Calculated properties

Calculations on Ti2Pt2SiGe (space group P-4m2) with GGA-PBEsol yield a cell volume per atom of 16.9 Å^3/atom. With PBE+D3, we obtain for a neutral Ga vacancy in BaLaGaO4 (space group I4mm) (35-atom cell) a total spin moment per cell of 3 μB and a highest spin magnetic moment among all atomic sites of 0.298 μB. With GGA-PBEsol, we obtain for a neutral O interstitial in Pt2Al3 (space group P-3m1) (under -0.8% of biaxial strain in the (0001) plane, 30-atom cell) a density of electronic states g(E) within roughly 0.4 eV on either side of the Fermi level of 0.207 states/eV per atom. With r²SCAN+D3(BJ), we obtain for neutral Ga(In) (site 1 of 2) in AlGa2In2As5 (space group R3m) (40-atom cell, from the pure elements) (remark: doubtful: it includes the strain energy of another functional's geometry) a defect formation enthalpy ΔHf of -0.21 eV. With PBE+D3(BJ), we obtain for a 2D slab of Zn2PBr (space group P3m1) (1 layer) (remark: doubtful) an E_vac − E_CBM of 3.87 eV. Calculations on CuPt-ordered GaInAs2(11-20) (space group R3m) (8.4 Å film) with GGA-PBE yield an E_vac − E_CBM of 4.02 eV. Calculations on Ge(As) (next to 3 Al and 1 Ga) in Al4GaAs5 (space group Imm2) (20% Ge) with LDA yield a cell length a of 3.951 angstrom, a length of lattice vector b of 20.05 angstrom, a c-axis lattice parameter of 5.700 angstrom, an average distance from the impurity site to the 4 nearest atoms of 2.464 angstrom and a relative change in volume per atom of 0.723 %. Calculations on the (11-20) surface of CoFe (space group R-3m) (5.0 Å film) with GGA-PBEsol yield a highest spin magnetic moment among all atomic sites of 2.883 μB.